Computed values

an O vacancy with added NH near the interface of amorphous La2O3 on amorphous SiO2, 1.8 Å into the amorphous La2O3 from interface 1 by DFT-HSE06 (remark: one site in one model; a metastable level; the passivant doesn't stay bonded at the defect; its depth differs with its charge; this method missed its lab check) → transition level above valence band of amorphous La2O3 (-1/-2) 3.60 eV